Simulation summary

We ran HSE06 hybrid DFT on MgBeGe2P3Sb (P1, No. 1) and found that its calculated band gap is 1.31 eV. We ran DFT-LDA on the (101) facet of MgRu2Al3 (P4/mmm, No. 123) (film 11.7 angstroms in thickness) and found that its calculated band gap is 0.00 eV. We ran HISS on La4RhAg3 (Pmm2, No. 25) and found that its calculated band gap is 0.00 eV. We ran HISS on the (11-20) facet of ordered Ba0.5Sr0.5Te (R3m, No. 160) (film 9.4 angstroms in thickness) and found that its calculated band gap is 2.86 eV. We ran HSE06 hybrid DFT on the (010) facet of PtAg3 (C2/m, No. 12) (film 4.2 angstroms in thickness) and found that its calculated band gap is 0.00 eV. When Co2NiGa3 (P-3m1, No. 164) is calculated with r2SCAN meta-GGA, the calculated band gap is 0.00 eV. We ran MS0 on the (11-20) surface of MgBiO3 (R-3) (8.4 Å film) and found that its calculated band gap is 1.34 eV. We ran HSE06 hybrid DFT on the (10-10) facet of Ba2Pt4InSn (P-3m1, No. 164) (film 12.0 angstroms in thickness) and found that its calculated band gap is 0.00 eV. When NbNi3 (P6_3/mmc, No. 194) is calculated with HSE06 hybrid DFT, the calculated band gap is 0.00 eV. When the (100) facet of Sn2MnTe4 (C2/m, No. 12) (film 6.8 angstroms in thickness) is calculated with HSE12, the calculated band gap is 0.00 eV. When a (10-10) film of CrIr5 (about 12 Å thick ({11-20} on the underlying hexagonal axes), with Rh for the outermost Ir) is calculated with DFT (PBEsol), the calculated band gap is 0.00 eV. When the (11-20) facet of In2Al3P3Sb2 (R3m, No. 160) (film 4.2 angstroms in thickness) is calculated with DFT (PBEsol), the calculated band gap is 1.61 eV. When the (100) facet of Ag2Ga2SSe3 (C2, No. 5) (film 5.4 angstroms in thickness) is calculated with DFT (PBEsol), the calculated band gap is 1.27 eV. We ran DFT (PBEsol) on BaPdO3 (P6_3mc, No. 186) and found that its calculated band gap is 1.58 eV. We ran r2SCAN meta-GGA on MgZr2In (I4/mmm, No. 139) and found that its calculated band gap is 0.00 eV. We ran DD-RSH-CAM on PbGaF5 (C2/c, No. 15) and found that its calculated band gap is 8.08 eV. We ran HSE06 hybrid DFT on NiSn3 (P63/m) and found that its calculated band gap is 0.00 eV. When the (100) surface of Ga2O3 (Pbcn) (14.7 Å film) is calculated with HISS, the calculated band gap is 5.11 eV. As measured, bulk Ga2O3 (β, C2/m) has an optical gap of 4.7 eV (single crystal, (100) face, UV transmission). When YC (yttrium monocarbide) (C2/m, No. 12) is calculated with HSE12s, the calculated band gap is 0.00 eV. We ran DFT (PBEsol) on the (10-10) facet of ordered Hg0.5Zn0.5O (R-3m, No. 166) (film 5.5 angstroms in thickness) (remark: doubtful: the gap is so narrow that the bands may be crossed or inverted) and found that its calculated band gap is 0.02 eV. When the (100) facet of Sc3CAs (Cmcm, No. 63) (film 5.3 angstroms in thickness) is calculated with DFT (PBEsol), the calculated band gap is 0.00 eV. When a (11-20)-oriented film of HfAgZn (roughly 9 angstroms thick) is calculated with BEEF-vdW, the calculated band gap is 0.00 eV. When the (010) facet of ordered Ta0.5Nb0.5Mo (Cmm2, No. 35) (film 6.9 angstroms in thickness) is calculated with rev-vdW-DF2, the calculated band gap is 0.00 eV. We ran SCAN+rVV10 on TaV2Pt (Ama2, No. 40) and found that its calculated band gap is 0.00 eV.